Simulation summary

According to r2SCAN+rVV10, an N atom (bonded to 2 H and C, and to Ru of the surface; donating an H bond to O) of intact adsorbed aniline on Ru(0001)-p(2×2)-O (θ = 1/4, hcp sites) (areal coverage of 0.99 per square nanometer) has a nitrogen–hydrogen bond length of 1.02 Å, a nitrogen–carbon bond length of 1.43 Å, an adsorbate–surface N–Ru bond length of 2.23 Å, a length of the hydrogen bond donated to oxygen, measured between H and the acceptor of 2.29 Å and a height h above the top non-H atom of the adsorbate-free slab of 1.0 Å.